DFT results

| formula | space group | system | functional | M_tot per cell [Bohr magnetons] | largest local spin magnetic moment μ_spin [Bohr magnetons] |
|---|---|---|---|---|---|
| orthorhombic ordered Sn0.5Ge0.5O2 | Cmmm, orthorhombic | B dopant on a Ge site (B_Ge), 1 in 8 | r2SCAN+rVV10 | 1 | 0.362 |